compound	symmetry	functional	result
cubic YCu2Sn	No. 225	PET-OMAD-S (machine-learned potential)	G_Hill 33.39 GPa; VRH-averaged elastic modulus E 89.42 GPa; elastic modulus C11 126.0 GPa; elastic modulus C12 75.88 GPa; elastic modulus C44 40.45 GPa; Poisson's ratio from the Hill-averaged bulk and shear moduli 0.339
rhombohedral Mg2NiAg3	No. 166	PET-OMat-S (machine-learned potential)	G_Hill 29.11 GPa; VRH-averaged elastic modulus E 77.82 GPa; elastic modulus C11 127.1 GPa; elastic modulus C12 65.38 GPa; elastic modulus C13 51.71 GPa; elastic modulus C33 124.8 GPa